Calculated properties

monoclinic Mo2SSe2Te (Pm, no. 6) was studied in LDA (VWN), where its hole mass (harmonic mean over directions) equals 1.148 m_e.
Within MACE-MPA-0 (machine-learned potential), rhombohedral BaInPdCd (R3m, no. 160) is found to have a shear modulus (Hill average) of 16.12 GPa, a Young's modulus (Hill average) of 41.57 GPa, an elastic constant C11 of 72.77 GPa, an elastic constant C12 of 39.89 GPa, an elastic constant C13 of 17.20 GPa and an elastic constant C33 of 34.39 GPa.
Within DFT-LDA, hexagonal PdMg5 (P-62m, no. 189) is found to have a calculated band gap of 0.0 eV.
Within DFT (PBEsol), AlS (Pnnm) is found to have a density of 2.170 g/cm³, a mean distance to the nearest neighbour of 2.297 Å, a lattice constant a of 5.390 Å, a lattice constant b of 9.314 Å, a lattice constant c of 3.600 Å and a mean distance from the Al site to its 4 nearest neighbours of 2.374 Å.
trigonal Fe5Ge (P-3m1, no. 164) was studied in r2SCAN+SOC, where its net magnetic moment equals 2.2 μB per atom.
LuInN2 (I41/amd) was studied in HSE06 hybrid DFT, where its calculated smallest direct gap equals 2.242 eV.
argutite (GeO2) (under uniaxial strain of +1.6% in the [001] direction) was studied in r2SCAN meta-GGA, where its energy relative to the unstrained cell equals 3.065 meV/atom and its uniaxial stress, positive in tension equals 7.015 GPa.
HfZrS2Te2 (P-3m1) (+0.5% biaxial strain in the (0001) plane) was studied in rVV10, where its density of states within about 0.2 eV of the Fermi level equals 0.343 states/eV per atom, its energy relative to the unstrained cell equals 0.496 meV/atom and its mean in-plane stress, positive in tension equals 0.581 GPa.